DFT (r2SCAN) run on U2CoS5 (C2/c), biaxially strained by +3% in the (001) plane finished: magnetization M = 0.62 μB/atom
DFT (PBEsol) run on NiVO4 (P2/c) finished: magnetization M = 0.16 μB/atom
DFT (r2SCAN) run on CoPd2 (Cmcm), spins up-down-up-down finished: magnetization M = 0.00 μB/atom
revTPSS run on Co2Al3 (I4/mmm) finished: magnetization M = 0.22 μB/atom
hybrid DFT (HSE06) run on Sr4CrFeO6 (C2/m), uniaxial strain ∥ [001]: +0.8% finished: magnetization M = 0.00 μB/atom
DFT (r2SCAN) run on TiTa4Fe5 (P4/mmm) finished: magnetization M = 0.39 μB/atom
r2SCAN+SOC run on Pr2S2Te (I4/mmm) finished: magnetization M = 0.80 μB/atom
DFT (r2SCAN) run on Zr2PdMn3Al2 (P3m1), biaxially strained by -1.6% in the (10-10) plane finished: magnetization M = 1.25 μB/atom